amorphous indium-zinc oxide (2:1 In:Zn), metal atom (of those within 4 Å) whose 1s level changes most at interstitial H (charge +1); r2SCAN ΔSCF (remark: not checked against measurements; a learned potential made the glass; some sites aren't minima in HSE06; some sites include a lasting rearrangement of the glass); 1σ of the Zn 2p CLS (N = 14 sites with Zn as that atom): 0.22 eV